Simulation summary

| compound | symmetry | case | method | result |
|---|---|---|---|---|
| Ru2NbTi | P4/mmm, No. 123 | - | LDA (VWN) | mean density of states in a window of roughly ±0.2 eV centred on E_F 0.805 states/eV per atom; ⟨v_F⟩ 3.092 10⁵ m/s |
| RhLaSi3 | I4mm, No. 107 | lattice parameters set to LaRhGe3 values | PBE | mean density of states in a window of roughly ±0.2 eV centred on E_F 0.378 states/eV per atom |